DFT results

Task: estimate the DFT-LDA result for NiPSe (P3m1).
Answer: near-Fermi-level density of states (DOS, window half-width ≈ 0.2 eV) 0.413 states/eV per atom and avg. Fermi velocity vF 6.833 10⁵ m/s